Calculated properties

gaseous Ti(OMe)4(NHMe2), name: (dimethylamine)tetramethoxotitanium by binary-encounter-Bethe (BEB) theory on Hartree-Fock orbitals with an ωB97M-V threshold (remark: not checked against measurements) → total electron ionization cross section at 70 eV 28.3 Å², total electron ionization cross section at 100 eV 28.3 Å², total electron ionization cross section at 200 eV 23.4 Å², total electron ionization cross section at 500 eV 14.2 Å², total electron ionization cross section at 1000 eV 8.69 Å²
gaseous Htriaz, name: 1,3-diisopropyltriazene by binary-encounter-Bethe (BEB) theory on G0W0 levels//ωB97X-D3(BJ) (remark: not checked against measurements) → total electron ionization cross section at 70 eV 23.9 Å², total electron ionization cross section at 100 eV 23.4 Å², total electron ionization cross section at 200 eV 18.7 Å², total electron ionization cross section at 500 eV 11.0 Å², total electron ionization cross section at 1000 eV 6.65 Å²